Ga2TeSe in R3m
functional: DFT (LDA)
lowest optical phonon at the zone centre (negative if imaginary): 51.72 cm⁻¹